Simulation summary

crystal & symmetry & system & functional & remark & result \\
\hline
TiTa$_{2}$NbC$_{4}$ & P4/mmm & - & BLYP & doubtful & DOS within ~0.2 eV of E$_{F}$ 0.352 states/eV per atom \\
Ti$_{2}$CuPd$_{5}$ & I4/mmm & -1.2% biaxial strain in the (001) plane & DFT-LDA & - & DOS within ~0.2 eV of E$_{F}$ 1.227 states/eV per atom; spin polarization ratio near the Fermi energy 32.66 %; largest on-site spin moment 0.292 Bohr magnetons \\
Ru$_{5}$Ni & P$\bar{6}$m2 & at 10 GPa & r2SCAN+rVV10 & - & DOS within ~0.2 eV of E$_{F}$ 0.873 states/eV per atom \\
Nb5Mo3 & P4/mmm & - & r2SCAN+D3(BJ)-ATM & - & DOS within ~0.2 eV of E$_{F}$ 0.747 states/eV per atom \\
Zr$_{3}$NbGa$_{2}$C$_{2}$ & P3m1 & - & HSE06 hybrid DFT & - & DOS within ~0.2 eV of E$_{F}$ 0.281 states/eV per atom \\
MgPtSn & F$\bar{4}$3m & - & HSE12 & - & DOS within ~0.2 eV of E$_{F}$ 0.346 states/eV per atom; Fermi-surface average of v$_{F}$ 12.02 10⁵ m/s; shear modulus (VRH average) 34.47 GPa; modulus of elasticity (Hill average) 92.97 GPa; elastic constant C$_{11}$ 146.3 GPa; elastic constant C$_{12}$ 80.25 GPa \\
RuPt$_{2}$AuAl$_{2}$ & P$\bar{4}$m2 & - & optB86b-vdW & - & DOS within ~0.2 eV of E$_{F}$ 0.667 states/eV per atom \\
BaIrNiCu & R3m & +0.8% biaxial strain in the (0001) plane & r2SCAN meta-GGA & - & DOS within ~0.2 eV of E$_{F}$ 0.555 states/eV per atom; total energy per atom referenced to zero strain 2.479 meV per atom; half-trace of the in-plane stress tensor (compression negative) 2.321 GPa \\